SCAN+rVV10 run on NbPdPt in I4mm finished: formation energy = -0.71 eV/atom
GGA-PBEsol run on Cd3ZnSTe3 in R3m finished: formation energy = -0.42 eV/atom
MACE-MPA-0 (machine-learned potential) run on Pd5Cu in P4/mmm finished: formation energy = -0.05 eV/atom
PET-OMat-S (machine-learned potential) run on Y3Fe2In in P4/mmm finished: formation energy = -0.06 eV/atom
r²SCAN run on Sb2Te3 in P21/m finished: formation energy = -0.10 eV/atom [lab value: Sb2Te3 (rhombohedral, R-3m): formation enthalpy -56.5 kJ/mol (298 K)]
SevenNet-l3i5 (machine-learned potential) run on Rh2AgGa3 in P4/mmm (remark: doubtful: it relaxed to a cell whose proportions differ from the given one's by over 8%) finished: formation energy = -0.46 eV/atom
PET-OMat-S (machine-learned potential) run on Cu2CdI4 in P-42m finished: formation energy = -0.46 eV/atom
SevenNet-0 (machine-learned potential) run on LiAuP2 in C2/m finished: formation energy = -0.36 eV/atom
DFT-LDA run on RbHI2 in I4/mcm (remark: doubtful: it includes the strain energy of another functional's geometry) finished: formation energy = -1.05 eV/atom
r2SCAN+D3(BJ) run on Rb2PdF2IBr in Pm finished: formation energy = -1.87 eV/atom
SevenNet-l3i5 (machine-learned potential) run on Ti4Mo in I4/m finished: formation energy = -0.08 eV/atom
r²SCAN run on BaAgZnGa2 in I-4m2 finished: formation energy = -0.35 eV/atom
r²SCAN run on VIr3 in P63/mmc finished: formation energy = -0.55 eV/atom
r²SCAN run on Ga3BP4 in R3m finished: formation energy = -0.33 eV/atom
r²SCAN run on AlZrZn2 in Amm2 finished: formation energy = -0.20 eV/atom
MACE-MPA-0 (machine-learned potential) run on La2YO3 in P-3m1 finished: formation energy = -3.00 eV/atom